## F at the asymmetric 52.2° grain boundary (3 -4 0)/(2 -11 10) (Σ75) in bcc W, lowest arrangement found, 2.66 solute atoms per nm²
DFT (r2SCAN) results
remark: the solute changed the boundary's structure
min. F-W interatomic distance, d_min: 2.06 angstrom
average atoms-in-molecules (AIM) charge of the F solutes: -0.76 e
average Voronoi volume of the F solute atoms: 13.2 Å³